Computed values

At the DFT (r2SCAN) level, SrPdAgGa2 in I-4m2 shows an atomic volume of 21 Å³ per atom.